Task: estimate the BEEF-vdW result for monoclinic Ag3InGa2Te6 in C2.
Answer: enthalpy of formation -0.26 eV atom⁻¹

Task: estimate the RPA@r2SCAN result for cubic NbOsAs in F-43m.
Answer: enthalpy of formation -0.34 eV atom⁻¹

Q: What does vdW-DF2 give for Sn2TiS6 in C2/m?
A: The enthalpy of formation is -0.72 eV atom⁻¹.

Q: What does DFT-LDA give for AuCuGa2Te2Se2 in C2?
A: The enthalpy of formation is -0.17 eV atom⁻¹.

Task: estimate the GGA-PBEsol result for cubic Ba3AlO in Pm-3m.
Answer: enthalpy of formation -1.13 eV atom⁻¹

Q: What does r²SCAN give for Sc2ZrAlC in P4/mmm?
A: The enthalpy of formation is -0.72 eV atom⁻¹.

Task: estimate the r²SCAN result for monoclinic Ag2HgSnSe2S2 in C2.
Answer: enthalpy of formation -0.31 eV atom⁻¹

Task: estimate the HSE result for orthorhombic CaYCuSe3 in Cmcm.
Answer: enthalpy of formation -1.72 eV atom⁻¹

Task: estimate the GGA-PBEsol result for tetragonal Li2Cu2TiS4 in I-42m.
Answer: enthalpy of formation -1.04 eV atom⁻¹

Task: estimate the r²SCAN result for cubic ScCoPdIn in F-43m.
Answer: enthalpy of formation -0.58 eV atom⁻¹

Q: What does MACE-MPA-0 (machine-learned potential) give for cubic Zr6PtZn in Pm-3?
A: The enthalpy of formation is -0.33 eV atom⁻¹.

Task: estimate the GGA-PBEsol result for CuSnBi in F-43m.
Answer: enthalpy of formation 0.07 eV atom⁻¹

Task: estimate the GGA-PBEsol result for AgTaSe3 in Cmcm.
Answer: enthalpy of formation -0.54 eV atom⁻¹

Q: What does MACE-MPA-0 (machine-learned potential) give for AuCu2Zn in I-4m2?
A: The enthalpy of formation is -0.12 eV atom⁻¹.

Task: estimate the SOGGA result for tetragonal BaPd2Ag4 in I4/mmm.
Answer: enthalpy of formation -0.15 eV atom⁻¹

Q: What does PET-OMAD-S (machine-learned potential) give for tetragonal RbNaCa2AsSb in P4mm?
A: The enthalpy of formation is -0.76 eV atom⁻¹.